Calculations on BaMn2Fe4O11 in Cc with r2SCAN+U yield a second-order elastic constant C$_{44}$ of 73.8 GPa, a second-order elastic constant C$_{55}$ of 76.7 GPa, a second-order elastic constant C$_{66}$ of 105 GPa, a second-order elastic constant C$_{15}$ of -6.0 GPa, a second-order elastic constant C$_{25}$ of -2.0 GPa and a second-order elastic constant C$_{35}$ of -11.3 GPa.